Computed values

r²SCAN with HSE06 band edges gives a cadmium substitutional on zinc in MgZn7Se8 (space group No. 216) (atomically ordered alloy, substitution at the 4b Wyckoff site, 4 neighbouring Se atoms, average site–Se distance 2.47 Å) an only thermodynamically stable charge state of 0.00 e.
r²SCAN+rVV10 with HSE06 band edges predicts that a strontium substitutional on cadmium in zinc-blende cadmium(II) telluride (space group No. 216) has an only thermodynamically stable charge state of 0.00 e.
HSE06 gives a tellurium substitutional on selenium in Ge4Se3S (space group No. 2) (ordered alloy, Wyckoff position 2i, coordinated by 3 Ge at an average distance of 2.56 Å) an only thermodynamically stable charge state of 0.00 e.
DD-RSH-CAM predicts that an indium substitutional on gallium in GaAl3P4 (space group No. 215) (ordered alloy) has an only thermodynamically stable charge state of 0.00 e.
HSE06 predicts that platinum in an interstitial position in 3R-molybdenum(IV) sulfide (space group No. 160) (remark: a lower state may be missing; a further charge may be stable; this method missed its lab check) has an only thermodynamically stable charge state of 0.00 e.
r²SCAN+rVV10 with HSE06 band edges predicts that a calcium substitutional on cadmium in Mg3CdTe4 (space group No. 215) (ordered alloy) has an only thermodynamically stable charge state of 0.00 e.
r²SCAN with HSE06 band edges predicts that a scandium substitutional on aluminum in rhombohedral perovskite lanthanum aluminum oxide has an only thermodynamically stable charge state of 0.00 e.
DD-RSH-CAM gives Sb on As's site in Ga7AlAs8 (space group F-43m) (an ordered alloy, on the 16e site with 4 Ga neighbours at a mean 2.46 Å) an only thermodynamically stable charge state of 0.00 e.